| Crystal | Space group | Theory | Shear modulus [GPa] | Young's modulus [GPa] |
|---|---|---|---|---|
| Na2SnSr | Pmmn | r2SCAN | 15 | 36 |